First-principles data

Calculations on an O vacancy near the interface of amorphous Al2O3 on cubic bixbyite In2O3(001) (0.0 Å into the bixbyite In2O3 from interface 1, at a site bonded to 1 Al + 2 In) with HSE06 (remark: one site in one model; a metastable level; not converged with the cell's size; this method missed its lab check; includes rebonding) yield a vertical level above valence band of bixbyite In2O3 (charge +1 to 0) of 3.23 eV, an ionic relaxation energy in charge state 0 after a vertical transition from charge state +1 of 1.28 eV, a vertical level above valence band of bixbyite In2O3 (charge 0 to +1) of 0.71 eV, an ionic relaxation energy in charge state +1 after a vertical transition from charge state 0 of 1.23 eV and a ΔQ (+1/0) of 9.6 amu^½ Å.